r²SCAN+D3(BJ)-ATM run on (10-10) MgCu2In surface (P63/mmc, No. 194), 11.3 Å thick finished: work function = 3.93 eV
PET-OMat-S (machine-learned potential) run on Hf2NbVN4 (Cm, No. 8) finished: GH = 128.2 GPa, isotropic Young's modulus in the Voigt–Reuss–Hill (VRH) scheme = 325.0 GPa, ν_VRH = 0.268, polycrystalline longitudinal sound velocity = 6.213 km s⁻¹, polycrystalline shear wave velocity = 3.498 km s⁻¹, ΘD (elastic) = 520.4 K
DFT-PBEsol run on CaCu2O3 (Pmmn, No. 59), Ga_Cu, 1 out of 16 finished: DOS near EF (about ±0.4 eV) = 0.292 states/eV per atom
r²SCAN+SOC run on (1 0 1) MoSi2-type Au2Al surface, 6.2 Å thick finished: work function = 4.69 eV
r²SCAN+rVV10 run on Ba3Fe2O5Te (P4/mmm, No. 123), neutral V_Fe, relative to the pure elements, supercell of 33 atoms (remark: not the ground state; doubtful: it includes the strain energy of another functional's geometry) finished: formation energy = 2.03 eV
HSE06+D3(BJ) run on TaMoSe4 (Pmma, No. 51) (remark: doubtful: the cell's symmetry or starting geometry may have kept it from a lower structure) finished: DOS near EF (about ±0.4 eV) = 0.364 states/eV per atom
DFT-PBEsol run on InSbSe3 (Pnma) finished: cell volume per atom = 26.5 Å³/atom
PET-MAD-S 1.6 (machine-learned potential) run on Sn3Ge4Si5 (Pm, No. 6), neutral V_Si (site 5 of 5), relative to the pure elements, supercell of 24 atoms finished: formation energy = 1.56 eV
hybrid DFT (HSE06) run on CaCuSn (P4/nmm), (100) surface, 11.1 Å film finished: DOS near EF (about ±0.2 eV) = 0.250 states/eV per atom
DFT (r2SCAN) run on Mg2ScZn (I4/mmm, No. 139), Ta_Sc, 1 out of 10 finished: lattice constant a = 4.549 Å, lattice parameter c = 15.39 Å, mean dopant-site bond length (CN = 4) = 2.718 Å, per-atom volume change ΔV/V0 = -1.456 %
SevenNet-0 (machine-learned potential) run on Cu2GeS3 (Imm2), N substituting for S (next to 3 Cu and 1 Ge), 1 in 15 finished: substitutional energy = 1.60 eV
HSEsol run on (1 1 1) L12 PtNi3 surface (Pm-3m, No. 221), 8.3 Å thick finished: DOS near EF (about ±0.2 eV) = 0.354 states/eV per atom, spin polarization P close to the Fermi level = 3.64 %, largest on-site spin moment = 1.141 μB